MgHgS2 (R3m) by DFT-r2SCAN => frequency of the most intense Raman mode 149 cm-1, percentage share of the strongest Raman line in the spectrum's area 32, Raman efficiency of the strongest peak 290 ×10⁻⁹ per cm per sr, sum of the scattering efficiencies of all Raman lines 910 ×10⁻⁹ per cm per sr, isotropic average of the electronic dielectric tensor 5.82